crystal  symmetry  system  method  formation energy [eV per atom]
K3TeF7  P4/mbm, #127  -  r²SCAN+rVV10  -2.6
half-Heusler YNiBi  -  -  DFT-r2SCAN  -0.8
TiOF (titanium(III) oxyfluoride)  P2_1/c, #14  -  DFT-r2SCAN  -3.4
LaPd2Al10  Fmmm, #69  -  MS2  -0.4
Tb2FeC4  Ibam, #72  -  r²SCAN+rVV10  -0.4
TlThF5  P2_1/c, #14  -  DFT-r2SCAN  -3.8
Sc3HfO6  P21/m  -  DFT-r2SCAN  -3.7
Ti6Si2O  P-62m, #189  -  DFT-r2SCAN  -0.9
CdAs2O6 (cadmium metaarsenate)  P-31m, #162  -  DFT-r2SCAN  -1.4
CaCu  Pnma, #62  treated as non-magnetic  r²SCAN+rVV10  -0.1
Cs2ZnF4  I4/mmm  -  r²SCAN+rVV10  -2.9
Hg5Se4S  R3m, #160  -  r²SCAN+rVV10  -0.2